DFT results

* Al<sub>4</sub>CdSb<sub>4</sub>S (R3m): r2SCAN+rVV10 total magnetic moment per atom 0.00 μ_B/atom
* ordered Sb<sub>2</sub>Te<sub>1.5</sub>Se<sub>1.5</sub> (R3m): rev-vdW-DF2 total magnetic moment per atom 0.00 μ_B/atom